At the HSE06 ΔSCF on r²SCAN+rVV10 geometries level, a C atom (bonded to 3 H and C) of gaseous acetaldehyde (MeCHO) (isolated-molecule calculation) shows a core-level C 1s binding energy (from the vacuum level, calibrated to one measured line) of 291.50 eV and a core-level C 1s binding-energy shift (relative to C bonded to 4 H in gaseous CH4) of 0.66 eV.

At the HSE06 level, Al on Si's site next to C on N's site in β-Si3N4 (P63/m) (charge +1, spin 1/2, on the N site with 3 Si at a mean 1.73 Å, about C1 symmetry, nucleus: Si with 4 N at 1.70 to 1.90 Å, 2.72 Å from the atom with the most spin) (remark: the isotropic part lacks core polarization) shows an isotropic ²⁹Si hyperfine coupling a of -15.1 MHz and an axial ²⁹Si hyperfine coupling b (A∥ = a + 2b) of -1.95 MHz.

According to B3LYP-D4/C-PCM with no outer waters, the monoanion [Ni(NO3)3(H2O)3]⁻ in water solution (octahedral, triplet, ligand bound by 3 O; ligand, in any protonation state: nitrate) has a shortest bond length from Ni to the ligand's O of 2.092 Å, a longest bond length from Ni to the ligand's O of 2.099 Å and a bond length from Ni to water of 2.076 Å.

At the r²SCAN + T-matrix and Boltzmann transport level, La at the In position in cubic In2O3 (In(C2) site, q = 0) (remark: this method missed its lab check) shows a lattice thermal conductivity at 300 K (1e17 defects/cm³) of 13.4 W/(m K), a lattice thermal conductivity at 300 K (1e18 defects/cm³) of 13.4 W/(m K), a lattice thermal conductivity at 300 K (1e19 defects/cm³) of 13.2 W/(m K), a lattice thermal conductivity at 300 K (1e20 defects/cm³) of 11.8 W/(m K) and a lattice thermal conductivity at 300 K (1e21 defects/cm³) of 7.91 W/(m K).

At the rev-vdW-DF2 level, Al-doped stepped Ru(10-15) (one dopant atom on the Ru site 3.9 Å below the surface) shows a height of Al above the clean surface's top atoms of -3.86 Å, a displacement of Al from the lattice site of 0.03 Å, a distance from Al to the nearest Ru of 2.66 Å, a Bader charge of Al of 1.84 e and a largest displacement of a host atom of 0.05 Å.

According to r²SCAN + SOC + Boltzmann transport with a constant mean free path, Zr2Au2In (P4/mbm, no. 127) (geometry optimized at the r²SCAN level) (remark: not checked against measurements) has a transverse orbital magnetoresistance Δρ/ρ (averaged over three axes, with field times mean free path at 100 T nm) of 2.1 %, a transverse orbital magnetoresistance Δρ/ρ (averaged over three axes, with field times mean free path at 1000 T nm) of 55 %, a longitudinal orbital magnetoresistance Δρ/ρ (averaged over three axes, with field times mean free path at 100 T nm) of 0.38 % and a longitudinal orbital magnetoresistance Δρ/ρ (averaged over three axes, with field times mean free path at 1000 T nm) of 6.4 %.

According to r²SCAN+rVV10, the reaction Si-CH3 + CH3OH → Si-OCH3 + CH4 of one molecule with one Si-CH3 bond in hydrogenated amorphous silicon carbonitride (a-SiCN:H, 39 at.% H, Si36N22C28H54 cell) (single typical site: bond length 1.86 Å, Si under attack with 3 N and 1 C neighbors, departing C with 3 H and 1 Si neighbors and angles to the bond of 109°, 112° and 113°) (remark: this method missed its lab check on reaction energies; the glass is a bond-switching model) has a reaction energy (from the free gas and the empty glass, with the by-product removed to the gas, negative if favourable) of -1.37 eV.

At the LC-ωPBE-D3(BJ)/SMD//B3LYP-D4 level, the aqueous cleavage of the Hf-O bond of Hf(OH)3-OHf(OH)3 (a cluster model of HfO2) by OH⁻ (4 further explicit waters, etchant at 1 mol/L, hydrolysis) (remark: this method missed its lab check; the change with temperature is unreliable; the metal has fewer neighbors than in many solids, so may react far more easily than its film; the metal may hold too few waters; ωB97M-V's barriers on metals are below measured ones; forms with a further bridge, which can be much lower, were left out) shows a log10 of the Eyring rate per bond in s⁻¹ (80 °C, 1 mol/L of etchant) of 4.6.

At the HSE06 on r²SCAN geometries level, the 24 In atoms in a-InGaZnO4 (low density, 4.75 g/cc) (quenched structure 5, no defects) (remark: such values missed their lab check, which had only other elements; a learned potential made the glass) shows a mean size of the quadrupole coupling C_Q of ¹¹⁵In (over all) of 246 MHz, a mean size of the quadrupole coupling C_Q of ¹¹⁵In (over the 21 bonded to 5 O) of 245 MHz and a mean size of the quadrupole coupling C_Q of ¹¹⁵In (over the 3 bonded to 6 O) of 250 MHz.

According to vdW-DF2, GaEt3 adsorbed on bare W(110) (coverage 0.88 per nm², reacted: split into GaC4H10 (on W) and C2H5 (on W), 1 Ga-C bond opened) (remark: the same calculation in r2SCAN+rVV10 missed its lab check; other products may be lower) has a reactive adsorption energy from the gas (negative if exothermic) of -1.67 eV.

At the HSE06 on r²SCAN geometries level, an O atom (neighbours Ga at 1.83 Å (which has 3 O), Zn at 1.93 Å (4 O), Ga at 1.95 Å (6 O); 2.91 Å from the defect) at an O vacancy holding one H (charge 0; as H on metal; the missing O was bonded to 3 Ga; nearest metals Ga at 1.9 Å, Ga at 1.9 Å, Ga at 2.0 Å, Ga at 3.6 Å and Zn at 3.7 Å) in amorphous Ga-Zn oxide (Ga:Zn = 5:1) (remark: a learned potential made the glass; this form is never the stable one in HSE06) shows a net s spin on the atom (in its PAW sphere) of 0.013 electrons and a net p spin on the atom (in its PAW sphere) of 0.124 electrons.

At the CCSD(T)//ωB97X-D3(BJ) level, gaseous Zr(OMe)3 (name: trimethoxozirconium) (remark: not checked against measurements) shows a vertical ionization energy of 6.09 eV, an adiabatic ionization energy of 5.89 eV, a vertical electron affinity of 0.35 eV, an adiabatic electron affinity of 0.40 eV and an anion vertical detachment energy of 0.41 eV.